Calculated properties

At the r2SCAN level, Si substituting for P (site 3 of 3) in In2NP (space group Cm) (1 in 9) shows an a-axis length of 14.36 Å, a b of 3.816 Å, a cell parameter along the c axis of 9.228 Å, an average distance from the dopant site to its 4 nearest neighbors of 2.528 Å and a change in cell volume per atom of 0.296 %. At the LDA level, the AgAuMg2 (110) surface (space group No. 225) (13.9 Å thick layer) shows an E_vac − E_F of 4.34 eV. According to HSE12, Ag_Pd (next to 6 Cu and 8 Pd) in GaCu4Pd7 (space group No. 164) (1 in every 21 substituted) has a N(E) within ~0.4 eV of E_F of 0.233 states/eV per atom. At the r2SCAN level, the In5AgNi2Pd2 (11-20) surface (space group No. 156) (4.4 Å thick layer) shows an average nearest-neighbor distance ⟨d_NN⟩ of 2.653 Å, a vertical distance between the film's topmost and bottommost nuclei of 2.862 Å and a closest atom–atom distance of 2.621 Å.